compound & system & method & remark & result \\
\hline
protonolysis channel of the gas-phase TaCl$_{5}$ + CH$_{3}$C(O)OH reaction leading to Ta(CH$_{3}$C(O)O)Cl$_{4}$ + HCl & - & transition-state theory with Eckart tunneling on ωB97M-V//ωB97X-D3(BJ) & this method missed its lab check on rates; part of the path wasn't followed, so the barrier may be higher; overstated, as the saddle lies below the reactants & common logarithm of the limiting high-pressure reaction probability per collision at 100 °C -3.2; common logarithm of the limiting high-pressure reaction probability per collision at 200 °C -3.5; common logarithm of the limiting high-pressure reaction probability per collision at 300 °C -3.7; common logarithm of the limiting high-pressure reaction probability per collision at 400 °C -3.7 \\
gaseous SiH2I & name: iodosilyl radical & binary-encounter-Bethe (BEB) theory on G0W0 levels//ωB97X-D3(BJ) & this method missed its lab check & maximum total electron-impact ionization cross section 10.2 Å² \\
wurtzite AlN co-doped with Ca (8.33% of cation sites) and Sn (8.33% of cation sites) & stress-free, single Al$_{40}$Ca$_{4}$Sn$_{4}$N$_{48}$ special quasirandom structure, lowest-barrier path found without constraints for polarization reversal in 48 formula units & GGA-PBEsol & not checked against measurements & switching barrier E$_{b}$ 75.1 meV per formula unit \\
zircon (ZrSiO$_{4}$) & $\mathrm{B_{Zr}}$ & DD-RSH-CAM & this method missed its lab check & transition level ε(+3/+2) measured from the VBM 1.36 eV; transition level ε(+3/+2) measured down from the CBM 6.64 eV \\
bilayer of a-Al$_{2}$O$_{3}$ on top of a-InGa$_{3}$Zn$_{2}$O$_{8}$ & O atom (bonded to 1 H at 0.97 Å, 1 Zn at 2.01 Å and 1 Sn at 2.02 Å; bonded to the added H and Sn; 1.5 Å into the amorphous InGa3Zn2O8 from the interface) at Sn on Ga's site with added H (charge +2; 0.6 Å into the amorphous InGa3Zn2O8 from the interface) in a stack & r²SCAN ΔSCF on HSE06 geometries & atoms' shifts narrowly missed their lab check; one small model of the interface; includes a wider rearrangement of the stack; an unsure alignment & O 1s CLS vs. mean BE inside defect-free a-InGa$_{3}$Zn$_{2}$O$_{8}$ 1.08 eV \\
the reaction Si3H8* → SiH3SiH2SiH2* + H* on Co/Si-terminated CoSi(100) precovered with 1.9 (EtCp) per nm² & 1.56 nm² cell & harmonic transition-state theory on RPBE//rev-vdW-DF2 & it may split as it lands; the barrier may be too low, as DFT didn't follow the whole path & 200 °C forward rate constant, log10(k/s⁻¹) 12.9; 300 °C forward rate constant, log10(k/s⁻¹) 13.0; 400 °C forward rate constant, log10(k/s⁻¹) 13.1 \\
reaction Mo(N(CH3)2)4* → Mo(CH3NCH2)(N(CH3)2)3* + H* on Si-terminated tetragonal MoSi2(112) precovered with 4.8 H per nm² & 1.65 nm² surface supercell & harmonic transition-state theory on rev-vdW-DF2 & this method missed its lab check on clean surfaces' barriers; the surface itself rearranges; may be too fast, as any rise to the separated fragments isn't counted & 200 °C forward rate constant, log10(k/s⁻¹) 4.8; 300 °C forward rate constant, log10(k/s⁻¹) 6.3; 400 °C forward rate constant, log10(k/s⁻¹) 7.4 \\
gas-phase ion-pair formation e⁻ + SiMe3(OAc) → SiMe3⁺ + OAc⁻ + e⁻ & - & CCSD(T)//ωB97X-D3(BJ) & not checked against measurements & 0 K thermochemical threshold energy 8.36 eV \\